Calculations on low-density a-InGaZnO₄ (4.75 g/cm³) with interstitial H (N = 168 atoms, sample 2) with HSE06 + transition-state theory with r2SCAN prefactors (remark: a learned potential made the glass; the activation energy is too high, to judge by measurements) yield a log₁₀ D_q (cm² s⁻¹), q = +1, at 100 °C of -23.8, a log₁₀ D_q (cm² s⁻¹), q = +1, at 200 °C of -19.0, a log₁₀ D_q (cm² s⁻¹), q = +1, at 300 °C of -15.9 and a log₁₀ D_q (cm² s⁻¹), q = +1, at 400 °C of -13.8.